Within MACE-MPA-0 (machine-learned potential), CdO$_3$Pb [No. 148] is found to have a G$_{VRH}$ of 38.36 GPa, a modulus of elasticity (Hill average) of 103.6 GPa, an elastic stiffness c11 of 205.7 GPa, an elastic stiffness c12 of 113.6 GPa, an elastic stiffness c13 of 76.33 GPa and an elastic stiffness c33 of 134.2 GPa.
Within HSE06 hybrid DFT, a (1 1 0)-oriented surface of ScZn$_2$Zr [No. 123] (film 4.6 angstroms in thickness) (remark: doubtful: it includes the strain energy of another functional's geometry) is found to have a surface energy σ of 1.7 J/m^2.
ClF$_2$K [No. 166] was studied in r2SCAN meta-GGA, where its lattice parameter a equals 4.338 Å and its c lattice constant equals 16.83 Å.
A Cu atom occupying a Si lattice site (Cu$_{Si}$) in B2 ruthenium monosilicide (1 in every 16 substituted) was studied in HSE06 hybrid DFT, where its electronic density of states near the Fermi level (within about 0.4 eV) equals 0.159 states/eV per atom.
O substituting for F (3-fold site) in KMnF3 [Pnma] (8.33% O) was studied in DFT (PBEsol) (remark: not the ground state), where its total magnetic moment per cell equals 19 Bohr magnetons and its largest atomic spin magnetic moment equals 4.238 Bohr magnetons.
A N atom occupying a C lattice site (N$_{C}$) (next to 3 Ta and 3 W) in C$_4$Mo$_2$TaW [No. 156] (1 in every 16 substituted) was studied in DFT (PBEsol), where its energy of substitution equals -1.9 eV.
CsLi$_2$Sb [No. 59] was studied in r2SCAN meta-GGA, where its formation energy equals -0.7 eV atom⁻¹.
A neutral S antisite on the Ag site (S$_{Ag}$) in AgKMgS$_2$ [No. 13] (40-atom supercell, elemental reference states) was studied in DFT-LDA (remark: doubtful: it includes the strain energy of another functional's geometry), where its ΔE$_f$ equals 1.0 eV.
Within DFT (PBEsol), a film with its surfaces parallel to the (10$\bar{1}$0) planes of Cu$_6$La$_2$Sr (thickness ≈ 13 Å, indexed as {11-20} in the underlying hexagonal cell, Li substituted for the outermost Cu) is found to have an electronic density of states near the Fermi level (within about 0.2 eV) of 0.866 states/eV per atom, a spin polarization near E$_F$ of 5.28 % and a largest atomic spin magnetic moment of 0.111 Bohr magnetons.
Within HSE06 hybrid DFT, F$_6$HgLiRb [No. 149] is found to have an electronic density of states near the Fermi level (within about 0.2 eV) of 0.910 states/eV per atom.
Al$_7$Ni$_5$Rh$_2$ [No. 10] was studied in DFT (PBEsol), where its electronic density of states near the Fermi level (within about 0.4 eV) equals 0.441 states/eV per atom.
S substituting for N (site 2 of 3) in SrZnC2N4 [P21/m] (1 in 16) was studied in DFT-LDA (remark: doubtful: it includes the strain energy of another functional's geometry), where its energy of substitution equals 2.5 eV.